Simulation summary

At the HSE06 on r2SCAN geometries level, an extra Ru atom in porous organosilicate glass (SiCOH) with two methyl groups to three Si (Fermi level at mid-gap) (remark: not checked against measurements; the glass is a bond-switching model) shows a preferred charge state of 0.00 e.